DFT results

La₄Pd₃Pt (Pmm2), In_Pd center (site 2 of 3), 16.7% In; r²SCAN; density of states within about 0.4 eV of the Fermi energy: 0.728 states/eV per atom
RuZr₅ (C2/m), Ti_Zr center (13-fold site), 1 in 30; r²SCAN; cell parameter a: 10.98 angstrom; cell parameter along the b axis: 3.313 angstrom; unit cell dimension c: 7.369 angstrom; ⟨dNN⟩ (dopant site, 13-fold coordination): 3.145 angstrom; volume change per atom: -0.764 %
YScInN3 (P2/m), neutral Y vacancy, 24-atom cell, from the pure elements; PBEsol (remark: doubtful: the cell isn't fully relaxed); E_form: 9.13 eV
CsCuNaP (P2₁/m); PBEsol; cell parameter a: 6.355 angstrom; cell parameter along the b axis: 5.254 angstrom; unit cell dimension c: 6.689 angstrom; volumetric mass density: 3.773 g cm⁻³; average nearest-neighbor distance: 2.728 angstrom; β angle of the conventional unit cell: 99.25 degrees
Pb5S2Se3 (C2/m), In substituting for Pb (next to 6 Se), 1 in 15; MVS (remark: doubtful: the moment doesn't fit the electron count, so bands are partly filled on this k-mesh); total magnetization of the cell: 0.820 μB; maximum local spin moment: 0.265 μB
CaCu₆Pd₆ (C2/m), neutral V_Pd center (site 1 of 3), 26-atom cell, from the pure elements; PBEsol; E_form: 1.49 eV
V5Se4 (I4/m), (101) surface, 6.2 Å film; r²SCAN; average nearest-neighbor distance: 2.417 angstrom; film thickness measured between the outermost atomic centers: 5.023 angstrom; minimum interatomic distance: 2.349 angstrom
Nb₂Si₂W(100) slab (P4/mbm), 9.8 Å film; r²SCAN; density of states within about 0.2 eV of the Fermi energy: 0.502 states/eV per atom
HfZrSn (P-62m); PBEsol; heat of formation: -0.48 eV per atom
Nb₂NiS₆ (C2/m), neutral V_Nb center, 27-atom cell; r²SCAN; density of states within about 0.4 eV of the Fermi energy: 0.267 states/eV per atom
BaFeMnP₂ (I-4m2); PBEsol; lowest optical-branch frequency at the BZ center (negative for an imaginary mode): 105.1 cm^-1
Mo₃Nb₂Ta (Cmmm); PET-OMat-S (machine-learned potential); VRH shear modulus G: 57.82 GPa; Hill Young's modulus EH: 159.1 GPa; ν (Hill average): 0.376; polycrystalline longitudinal elastic wave velocity vl: 5.213 km/s; shear sound speed (polycrystalline): 2.324 km/s; Debye temperature from elastic constants: 304.1 K
Au₂MnZn(110) slab (Fm-3m), 8.9 Å film; HSE06; density of states within about 0.2 eV of the Fermi energy: 0.281 states/eV per atom; maximum local spin moment: 4.634 μB
SrCoSi (P4/nmm), neutral Si-on-Co antisite, 24-atom cell, from the pure elements; LDA (remark: doubtful: it includes the strain energy of another functional's geometry); E_form: 1.02 eV
AsP₂Y₄ (P2₁/m), Ta_Y center (next to 4 P), 1 in 16; HSE06; substitution energy: 3.33 eV
CdCu₂SSe₃Sn (Cm), As_Se center (site 2 of 2), 1 in 12; PBEsol; calculated occupied-unoccupied gap: 0.000 eV